Simulation summary

r2SCAN run on gallium arsenide (space group No. 216), Bi_As at the perfect screw dislocation, Burgers vector 1/2⟨110⟩, line along ⟨110⟩, core structure: glide set, reconstructed with a double period, one defect per 16.0 Å of line finished: nearest-neighbor distance of Bi at the dislocation core, charge state 0 = 2.64 angstrom, Löwdin charge on Bi at the dislocation core in charge state 0 = 0.32 e, distance of the lowest-energy site from the dislocation core centre, charge state 0 = 0.7 angstrom, excess Voronoi volume, in the undecorated dislocation core, of the lowest-energy site for defect charge 0 = 5.6 %
RPBE + harmonic transition-state theory on rescaled rev-vdW-DF2 geometries and vibrations run on outward diffusion of H at the Si-terminated MnP-type RhSi(011) surface, axes b < a < c, the most weakly bound atom of an adsorbed layer of 10.1 H atoms/nm² (8 per cell), with the others left on the surface, from its most stable site up to 2.15 Å deep to that on the surface, no tunneling (remark: not checked against measurements) finished: lg(k/s⁻¹) at 200 °C = 11.4, lg(k/s⁻¹) at 300 °C = 11.7, lg(k/s⁻¹) at 400 °C = 11.9
BEEF-vdW on rev-vdW-DF2 geometries run on bare Ir(111) surface, ordered monolayer of the carboxylic acid C12H24O3 (R-COOH → RCOO* + ½ H2, R = 11-hydroxyundecyl), grafting density 3.93 molecules/nm², 1 per simulation cell (remark: not checked against measurements) finished: bare-substrate work function = 5.71 eV
r2SCAN run on amorphous In-Ga-Zn oxide (In:Ga:Zn = 1:4:1), O atom (bonded to 3 Ga; 2.93 Å from the defect) at an O vacancy (charge +2; the missing O was bonded to 3 Ga; nearest metals Ga at 2.4 Å, Ga at 2.8 Å, Ga at 2.9 Å, Ga at 3.2 Å and Ga at 3.3 Å) (remark: not checked against measurements; a learned potential made the glass; includes a lasting rearrangement of the glass; without the cell's charged background, about 0.2 eV higher per unit of positive charge; with the core hole its sign may differ) finished: initial-state ΔBE(O 1s) vs. the O mean in the defect-free film = 0.38 eV, O 1s binding energy shift in the initial-state approximation, relative to the same atom without the defect = -0.27 eV
ωB97M-V//ωB97X-D3(BJ) run on the reactant complex of the gas-phase abstraction Cu(Me-amd) + OH → Cu(CH3NC(CH2)NCH3) + H2O, doublet; Me-amd: N,N'-dimethylacetamidinate (remark: not checked against measurements) finished: enthalpy relative to the separated reactants at 298 K = -279.5 kJ mol⁻¹
LAK + Landauer transport run on Sn at the Σ13 (431)[-111] symmetric tilt grain boundary in bcc Mo, substituting for Mo, 0.99 solute atoms per nm² (remark: the same calculation in r2SCAN missed its lab check on pure metals' clean boundaries; may not be converged) finished: added area-specific resistance vs. the undoped boundary = 0.016 fΩ m², resistance-area product = 0.878 fΩ m², electron reflection coefficient R (mean) = 50.0 %, ballistic Landauer conductance per unit area = 0.5698 ×10¹⁵ S/m²
ωB97M-V/C-PCM//B3LYP-D4 run on scission of the hafnium–oxygen bond of Hf(OH)₃-OY(OH)₂(H₂O), a cluster model of doped or mixed HfO₂, by HCl in water, route starting with metal binding of the new group, in 1 M pre-associated etchant with 3 extra explicit solvent waters (remark: this method missed its lab check; the change with temperature is unreliable; the metal has fewer neighbors than in many solids, so may react far more easily than its film; the metal may hold too few waters; ωB97M-V's barriers on metals are below measured ones; forms with a further bridge, which can be much lower, were left out) finished: log₁₀(k_TST/s⁻¹) per bond (80 °C, [preassociated etchant] = 1 M) = 4.9
r2SCAN+rVV10 run on amorphous La2Si2O7, reaction Si-O + CH3OH → Si-OCH3 + H-O of one molecule with one Si-O bond, at one 1.62 Å bond picked for a low transition state, with the attacked Si bonded to 4 O, and the leaving O to 1 Si and 2 La at angles of 85° and 125° to the bond (remark: a learned potential made the glass; other bonds change too) finished: ZPE correction to the energy of the unreacted molecule next to the bond (relative to the free gas and bare glass) = 0.10 eV, zero-point energy correction to the reaction energy (relative to the free gas and the empty glass) = 0.07 eV